First-principles data

| Compound | System | Method | Remark | Polarisation switching barrier [meV per formula unit] | Energy difference between the reversed and initial states at fixed dopant positions [meV per formula unit] | Spontaneous polarization Ps (half the switched charge along c) [μC/cm2] |
|---|---|---|---|---|---|---|
| polar orthorhombic (Pca21) Hf0.5Zr0.5O2 with Ti on 9.38% of the cation sites | stress-free, one quasi-random Zr15Hf14Ti3O64 cell, uniform polarization reversal with oxygen crossing the cation planes, through Pbcm | r2SCAN | not checked against measurements | 145.8 | 1.4 | 74.9 |